We ran DFT (r2SCAN) on Na2BaSiO4 [I-42m, #121] and found that its theoretical least direct gap is 4.87 eV.
We ran DFT (r2SCAN) on V2CO [R-3m, #166] (spin-unpolarized) and found that its density is 5.89 g/cm³, its cohesive energy is 6.27 eV/atom and its states at Fermi level is 0.47 per eV per atom.
When Tm5Al2Ge [Fmmm, #69] is calculated with DFT (r2SCAN), the formation energy is -0.5 eV/atom.
When barium iodide (BaI2) [Pnma, #62] is calculated with DFT (PBE), the formation energy is -1.8 eV/atom. Experiment gives BaI2 (C23, Pnma) a formation enthalpy of -605.4 kJ/mol (298 K).